DFT results

| formula | case | theory | remark | lower limit of log10 of the uptake rate on TiN(100) over that on SiO₂ at 150 °C | lower limit of log10 of the uptake rate on TiN(100) over that on SiO₂ at 250 °C | lower limit of log10 of the uptake rate on TiN(100) over that on SiO₂ at 350 °C | upper end of the estimated range of log10 of the TiN(100)-to-SiO₂ uptake rate ratio at 150 °C | upper end of the estimated range of log10 of the TiN(100)-to-SiO₂ uptake rate ratio at 250 °C | upper end of the estimated range of log10 of the TiN(100)-to-SiO₂ uptake rate ratio at 350 °C |
|---|---|---|---|---|---|---|---|---|---|
| bare TiN(100) versus amorphous SiO₂ with 4.1 OH per nm² | initial uptake of methoxo(methyl)bis(methylcyclopentadienyl)hafnium with no inhibitor, precursor partial pressure 10 Pa | transition-state theory on optB88-vdW//r2SCAN+rVV10 (no better than guessing on published processes) | r2SCAN+rVV10 missed its lab check on sticking probabilities; first steps on ideal surfaces, not a film's selectivity; one patch of a glass that a learned potential made; the limits are for a further step that takes 1 s or no time; the reference surface relaxed to a lower form; the slab has a lower form; this approach missed its lab check on selectivity; uptake on TiN(100) may be too high | -3.4 | -6.8 | -9.0 | -0.8 | -2.1 | -3.0 |